{"formula": "α-cristobalite SiO2(101) with 4.9 single silanols per nm²", "case": "etch step (*O)2SiF2 + HCl(g) → (*O)SiClF2 + *OH (HCl breaking the Si-O back bond; once the site has reacted with 1 HF), 1.63 nm² cell", "xc": "transition-state theory on r2SCAN+rVV10", "remark": "this method missed its lab check on barriers", "log10 r (r in s⁻¹ per free site) from the gas phase at 1 Torr, 25 °C": -16.7, "log10 r (r in s⁻¹ per free site) from the gas phase at 1 Torr, 250 °C": -8.6, "log10 r (r in s⁻¹ per free site) from the gas phase at 1 Torr, 600 °C": -4.2, "log10 of the rate coefficient in s⁻¹ for crossing the activation barrier from the adsorbed state, 25 °C": -14.7, "log10 of the rate coefficient in s⁻¹ for crossing the activation barrier from the adsorbed state, 250 °C": -3.3, "log10 of the rate coefficient in s⁻¹ for crossing the activation barrier from the adsorbed state, 600 °C": 2.7}
{"formula": "Cl-covered Si(001)-2×1, strained by −1.5% in its plane", "case": "reaction GeH4(g) + Cl* → H* + GeH3Cl(g) (exchange with a surface group; the two bonds swap partners) at a surface Si atom, 2.29 nm² cell", "xc": "transition-state theory on rev-vdW-DF2//r2SCAN+rVV10", "remark": "not checked against measurements", "log10 r (r in s⁻¹ per free site), from the gas phase at 1 Torr and 400 °C": -8.3, "log10 r (r in s⁻¹ per free site), from the gas phase at 1 Torr and 600 °C": -5.7, "log10 r (r in s⁻¹ per free site), from the gas phase at 1 Torr and 800 °C": -3.9, "log10 r (r in s⁻¹ per free site), from the gas phase at 1 Torr and 1000 °C": -2.7}
{"formula": "2×1-reconstructed clean Si(001)", "case": "reaction SiHCl3(g) → SiCl3* + H* (dissociative adsorption; SiCl3 goes to the Ge atom and H to the Si atom) at the two atoms of one dimer (bare Si and bare Ge), A = 2.36 nm² per surface cell", "xc": "transition-state theory on rev-vdW-DF2//r2SCAN+rVV10", "remark": "r2SCAN+rVV10 missed its lab check on barriers", "log10 r (r in s⁻¹ per free site), from the gas phase at 1 Torr and 400 °C": 0.4, "log10 r (r in s⁻¹ per free site), from the gas phase at 1 Torr and 600 °C": 0.7, "log10 r (r in s⁻¹ per free site), from the gas phase at 1 Torr and 800 °C": 0.8, "log10 r (r in s⁻¹ per free site), from the gas phase at 1 Torr and 1000 °C": 1.0, "lg(k/s⁻¹), adsorbed state → TS, at 400 °C": 8.6, "lg(k/s⁻¹), adsorbed state → TS, at 600 °C": 9.3}